DFT results

rutile SnO₂ (P4₂/mnm), +1% isotropic strain within the (100) plane; M08-SO; calculated lowest direct bandgap: 6.038 eV [measured: unstrained SnO2 (rutile, P42/mnm): band gap = 3.7 eV]
Cd1 K2 Rb2 Sb2 (R3̄m); HSE06; calculated lowest direct bandgap: 1.410 eV
PbTi2SnO6 (Amm2), +3.6% biaxial strain in the (001) plane; DD-PBE0; calculated lowest direct bandgap: 2.208 eV
ordered W₀.₇₅Mo₀.₂₅Se₀.₅Te₁.₅ (P3m1), uniaxially strained by +2.4% along [11̄00], zero transverse strain; HSE06; calculated lowest direct bandgap: 0.456 eV